[r2SCAN+rVV10] P-3m1 MgBr2(0001) on Cmcm InI(010), fit 2: W_sep = 0.215 J/m^2, smallest cross-interface atomic separation = 3.70 Å, interfacial dipole energy = -0.140 eV
[r2SCAN+rVV10] ZnAl2O4(110)/ZnGa2O4(110) junction: W_sep = 4.21 J/m^2, smallest cross-interface atomic separation = 1.92 Å, interfacial dipole energy = 0.113 eV